Simulation summary

With r2SCAN meta-GGA, we obtain for Cr2Ru3Ir3 [Fmmm] (remark: doubtful: the cell and its end members may not have kept one structure) a mixing energy relative to CrIr3 and CrRu3 in the Pm-3m structure of -66.22 meV per atom.